At the r2SCAN meta-GGA level, ordered CuBSe₁.₅S₀.₅ (space group No. 5) shows a C46 of -3.3 GPa.
At the r2SCAN meta-GGA level, BaW₂TeO₉ (space group No. 4) shows an rms displacement of Te along the a axis at 298 K of 0.077 angstrom, a Te rms displacement from equilibrium along b, ⟨u_b²⟩^(1/2), at 298 K of 0.082 angstrom, a 298 K rms displacement ⟨u_c²⟩^(1/2) of tellurium atoms of 0.084 angstrom, an rms displacement of O along the a axis at 298 K of 0.110 angstrom, an O rms displacement from equilibrium along b, ⟨u_b²⟩^(1/2), at 298 K of 0.102 angstrom and a 298 K rms displacement ⟨u_c²⟩^(1/2) of oxygen atoms of 0.100 angstrom.
According to r2SCAN meta-GGA, K2Al(SO4)F3 (space group Pbcn) (at 300 K) has an a-axis phonon thermal conductivity κph of 0.68 W/(m K), a b-axis lattice thermal conductivity of 0.71 W/(m K) and a κL,c of 2.0 W/(m K).
At the HSE06+SOC level, holes in topaz-type Al₂GeO₄F₂ shows a thermopower S with 1e+18 carriers/cm³ at room temperature of 618 μV/K, a thermopower S with 1e+19 carriers/cm³ at room temperature of 420 μV/K, a thermopower S with 1e+20 carriers/cm³ at room temperature of 228 μV/K and a thermopower S with 1e+21 carriers/cm³ at room temperature of 78 μV/K.